Calculated properties

Calculations on La6Sb3As2P (C2/m) with r²SCAN+rVV10 yield an avg. Bader charge (La) of 1.64 e, an avg. Bader charge (Sb) of -1.56 e, an avg. Bader charge (As) of -1.69 e and an avg. Bader charge (P) of -1.76 e. With r²SCAN+U, we obtain for K4MgNp3O12 (Im-3m) an avg. Bader charge (K) of 0.86 e, an avg. Bader charge (Mg) of 1.78 e, an avg. Bader charge (Np) of 2.83 e and an avg. Bader charge (O) of -1.14 e. With r²SCAN, we obtain for Zr2AuZn2 (P4/mbm) an avg. Bader charge (Zr) of 1.46 e, an avg. Bader charge (Au) of -1.45 e and an avg. Bader charge (Zn) of -0.74 e. Calculations on Mg2Rh3Al (Cmmm) with r²SCAN yield an avg. Bader charge (Mg) of 1.59 e, an avg. Bader charge (Rh) of -1.70 e and an avg. Bader charge (Al) of 1.92 e.